Calculated properties

r2SCAN+rVV10 run on antiperovskite Ti3AlC(110) on ilmenite-type CaSnO3(01-12) (remark: this method failed a lab check: work of separation) finished: W_sep = 3.43 J m-2
r2SCAN+rVV10 run on Ru(0001) in contact with Sr-terminated SrZrO3(101) (remark: this method failed a lab check: a work of adhesion's change between two substrates) finished: W_sep = 1.04 J m-2, work of adhesion (limited to the metal's work of cohesion) = 1.04 J m-2, contact angle (CA) = 133 deg